{"formula": "Al2ScGaO6", "sg": "R3", "xc": "SevenNet-0 (machine-learned potential)", "formation energy from the elements [eV atom⁻¹]": -2.8}
{"formula": "Sr2PbO4-type cadmium stannate", "xc": "PBE+D3", "remark": "doubtful: it includes the strain energy of another functional's geometry", "formation energy from the elements [eV atom⁻¹]": -1.3}
{"formula": "NbSiC2", "sg": "P6_3mc", "xc": "PBE", "remark": "doubtful: it includes the strain energy of another functional's geometry", "formation energy from the elements [eV atom⁻¹]": 0.1}
{"formula": "NiPtFe2", "sg": "Pmmm", "xc": "WC", "remark": "doubtful: it includes the strain energy of another functional's geometry", "formation energy from the elements [eV atom⁻¹]": -0.1}
{"formula": "MoGeSi", "sg": "I4mm", "xc": "PBEsol", "formation energy from the elements [eV atom⁻¹]": -0.4}
{"formula": "NbWMoVO8", "sg": "Pmmm", "xc": "PBE", "remark": "doubtful: it includes the strain energy of another functional's geometry", "formation energy from the elements [eV atom⁻¹]": -2.1}
{"formula": "Ge7Si5", "sg": "C2", "xc": "PBE", "remark": "doubtful: it includes the strain energy of another functional's geometry", "formation energy from the elements [eV atom⁻¹]": 0.0}
{"formula": "SnSi7", "sg": "C2/m", "xc": "r²SCAN", "formation energy from the elements [eV atom⁻¹]": 0.1}
{"formula": "NbTaP2", "sg": "Cm", "xc": "PBE", "remark": "doubtful: it includes the strain energy of another functional's geometry", "formation energy from the elements [eV atom⁻¹]": -1.0}
{"formula": "HgKRbO2", "sg": "Cmcm", "xc": "PBE", "remark": "doubtful: it includes the strain energy of another functional's geometry", "formation energy from the elements [eV atom⁻¹]": -1.0}
{"formula": "YInN2", "sg": "P4/mmm", "xc": "PBEsol", "formation energy from the elements [eV atom⁻¹]": -0.8}
{"formula": "MgHfTiO5", "sg": "Amm2", "xc": "PBE", "remark": "doubtful: it includes the strain energy of another functional's geometry", "formation energy from the elements [eV atom⁻¹]": -3.1}